compound	symmetry	system	method	remark	formation energy from the elements [eV per atom]
K4InBr4Cl	I4/m	-	DFT (PBEsol)	-	-1.64
Ba4Au2S4BrCl	P2/m	-	DFT (PBEsol)	-	-1.59
tetragonal Ta2Mo	P4/nmm	-	SevenNet-l3i5 (machine-learned potential)	-	-0.08
Sc6Zr3SO2	C2/m	-	hybrid DFT (HSE06)	-	-1.28
orthorhombic Ag4CdHgBr8	Amm2	-	DFT (LDA)	doubtful: it includes the strain energy of another functional's geometry	-0.58
trigonal InAl2P2Sb	P3m1	-	DFT (LDA)	doubtful: it includes the strain energy of another functional's geometry	-0.26
monoclinic Hf5Te8	C2/m	-	MACE-MPA-0 (machine-learned potential)	-	-0.82
orthorhombic CaAuZn2	Cmcm	-	r²SCAN+SOC	-	-0.50
orthorhombic Ag2CdGeS4	Pna21	-	DFT (LDA)	doubtful: it includes the strain energy of another functional's geometry	-0.38
HfZr3Co4Zn4	Cm	-	PET-OMat-S (machine-learned potential)	-	-0.37
hexagonal V2Cl3Br3	P-62m	-	rev-vdW-DF2	-	-1.27
triclinic Ru6Co8CuAg	P1	-	hybrid DFT (HSE06)	doubtful: it includes the strain energy of another functional's geometry	0.18
Cu4GaGe	Imma	-	DFT (r2SCAN)	-	0.00
tetragonal RbKNaReO4	I-4	-	DFT (r2SCAN)	-	-1.79
tetragonal TaNb3Ru4	I4/mmm	-	MACE-MPA-0 (machine-learned potential)	-	-0.23
Zr4SnC2Sb	P-6m2	-	OFR2	doubtful: it includes the strain energy of another functional's geometry	-0.91
rhombohedral Ta6Al7	R-3m	-	PET-OMat-S (machine-learned potential)	-	-0.25
hexagonal NbAuSe2	P63/mmc	-	PET-OMAD-S (machine-learned potential)	-	-0.59
Mg2LaZn4	I4/mmm	-	SevenNet-l3i5 (machine-learned potential)	-	-0.26
monoclinic SrCaPd2Ga4Si2	C2	-	vdW-DF-C09	-	-0.61
Zr3Ti2NbNi9	Cm	-	DFT (PBEsol)	-	-0.29
orthorhombic Ba2SnGe	Amm2	-	PBEsol+D3(BJ)	doubtful: it includes the strain energy of another functional's geometry	-0.71
orthorhombic Mn2Fe4CoNi2Pd3	Pmm2	-	PET-OMat-S (machine-learned potential)	-	-0.03
trigonal Ni2AgCuIn2	P3m1	-	DFT (r2SCAN)	-	0.02
tetragonal CaPtCuGa2	P4/nmm	-	DFT (r2SCAN)	-	-0.67
CoCuSn2	P-3m1	-	PET-OMat-S (machine-learned potential)	-	-0.03
SrSiAs2	I-42d	-	DFT (PBEsol)	-	-0.61
PuBr3	Cmcm	sheet, 1 layer	SevenNet-0 (machine-learned potential)	doubtful: it includes the strain energy of another functional's geometry	-1.76
Mg2Cd4Y3Ag3	Imm2	-	DFT (r2SCAN)	-	-0.27
Ni2AuSn2	P3m1	-	hybrid DFT (HSE06)	doubtful: it includes the strain energy of another functional's geometry	-0.24
ZrSe2Br2	P-1	sheet, 1 layer	SCAN+rVV10	doubtful: it includes the strain energy of another functional's geometry	-1.34
tetragonal AuZn2Ga	P4/mmm	-	PET-MAD-S 1.6 (machine-learned potential)	-	-0.09